Calculated properties

[DFT (r2SCAN)] ZrTa2C3 [P-3m1]: cell volume per atom = 11.7 Å³ per atom